Computed values

We ran PET-MAD corrected by r2SCAN, by classical dynamics on tetragonal scheelite BiVO4 (I41/a) (element: O, temperature: 1200, vacancies: 2) (remark: the mean slope of a curved Arrhenius plot) and found that its Arrhenius activation energy of oxygen diffusivity with 2% of oxygen sites unoccupied from MD simulations using a DFT-corrected machine-learning potential is 1.27 eV.